Simulation summary

* Co4GaGe3 [#146]: PBEsol theoretical band gap Eg 0.00 eV